First-principles data

Task: estimate the r2SCAN meta-GGA result for sodium silver arsenide (Na2AgAs) [Cmcm].
Answer: energy offset between the first and second valence bands 0.11 eV

Q: What does r²SCAN+rVV10 give for thallium calcium scandium chloride (TlCaScCl6) [P-31c]?
A: The energy offset between the first and second valence bands is 0.42 eV.

Q: What does r2SCAN meta-GGA give for Sr6N3Br2Cl [P-3m1]?
A: The energy offset between the first and second valence bands is 0.00 eV.

Task: estimate the r²SCAN+rVV10 result for C4H3FN2O2 [P21/c].
Answer: energy offset between the first and second valence bands 0.00 eV

Task: estimate the r2SCAN meta-GGA result for cesium thallium tin oxide (CsTlSnO3) [C2/c].
Answer: energy offset between the first and second valence bands 0.00 eV

Task: estimate the r²SCAN+rVV10 result for RbLi2As [Pmmn].
Answer: energy offset between the first and second valence bands 0.30 eV

Q: What does r²SCAN+rVV10 give for barium yttrium scandium sulfide (Ba2YScS5) [Cmc21]?
A: The energy offset between the first and second valence bands is 0.06 eV.

Task: estimate the r²SCAN+rVV10 result for C12H12BiCl3N2 [P-1].
Answer: energy offset between the first and second valence bands 0.02 eV

Task: estimate the r²SCAN+rVV10 result for NaAgC5O5·2H2O [Pbcm].
Answer: energy offset between the first and second valence bands 0.03 eV

Q: What does r2SCAN meta-GGA give for K2Sr(SO4)2 [R-3m]?
A: The energy offset between the first and second valence bands is 0.00 eV.

Q: What does r²SCAN+rVV10 give for rubidium lead cadmium selenide (Rb2PbCd2Se4) [C2/m]?
A: The energy offset between the first and second valence bands is 0.78 eV.

Q: What does r²SCAN+rVV10 give for thallium promethium terbium sulfide (Tl3PmTb2S6) [C2/m]?
A: The energy offset between the first and second valence bands is 1.05 eV.

Q: What does r²SCAN+rVV10 give for BaYAgSeS2 [Cmcm]?
A: The energy offset between the first and second valence bands is 0.00 eV.

Q: What does r2SCAN meta-GGA give for cesium niobium molybdenum oxide (CsNbMoO6) [P3]?
A: The energy offset between the first and second valence bands is 0.20 eV.

Q: What does r2SCAN meta-GGA give for double perovskite Ca2ScTaO6?
A: The energy offset between the first and second valence bands is 0.00 eV.

Task: estimate the r²SCAN+rVV10 result for cesium rubidium strontium chloride (CsRb2SrCl5) [Immm].
Answer: energy offset between the first and second valence bands 0.00 eV

Q: What does r²SCAN+rVV10 give for Ba2Ca2SbAsO [I4mm]?
A: The energy offset between the first and second valence bands is 0.00 eV.

Q: What does r2SCAN meta-GGA give for ZnTeO4 [Pbcn]?
A: The energy offset between the first and second valence bands is 0.00 eV.

Task: estimate the r2SCAN meta-GGA result for potassium radium niobium oxide (K2RaNb2O7) [I4/mmm].
Answer: energy offset between the first and second valence bands 0.00 eV

Q: What does r2SCAN meta-GGA give for AgBi2Se3F [P21/m]?
A: The energy offset between the first and second valence bands is 0.11 eV.

Q: What does r2SCAN meta-GGA give for Al2CO [Pna21]?
A: The energy offset between the first and second valence bands is 0.00 eV.

Q: What does r2SCAN meta-GGA give for zinc palladium oxide (Zn2PdO4) [Imma]?
A: The energy offset between the first and second valence bands is 0.26 eV.

Task: estimate the r2SCAN meta-GGA result for NaLiSe [Pnma].
Answer: energy offset between the first and second valence bands 0.00 eV

Q: What does r²SCAN+rVV10 give for C14H13N5O2S [P-1]?
A: The energy offset between the first and second valence bands is 0.01 eV.

Task: estimate the r²SCAN+rVV10 result for C7H4N2O2Se [P21].
Answer: energy offset between the first and second valence bands 0.04 eV

Q: What does r²SCAN+rVV10 give for VN3S2Br2 [P-1]?
A: The energy offset between the first and second valence bands is 0.22 eV.

Task: estimate the r²SCAN+rVV10 result for Cs3Nb2S11 [P21/c].
Answer: energy offset between the first and second valence bands 0.00 eV

Task: estimate the r2SCAN meta-GGA result for RbAg2PSeS3 [Cm].
Answer: energy offset between the first and second valence bands 0.80 eV

Task: estimate the r2SCAN meta-GGA result for lithium thallium zinc oxide (LiTlZn2O4) [I-42m].
Answer: energy offset between the first and second valence bands 0.00 eV

Task: estimate the r²SCAN+rVV10 result for Tl3TmBi2Se6 [C2/m].
Answer: energy offset between the first and second valence bands 0.77 eV

Q: What does r²SCAN+rVV10 give for rubidium indium tin bromide (RbInSnBr6) [P312]?
A: The energy offset between the first and second valence bands is 1.12 eV.

Task: estimate the r²SCAN+rVV10 result for silver scandium telluride (AgScTe2) [P-4m2].
Answer: energy offset between the first and second valence bands 0.00 eV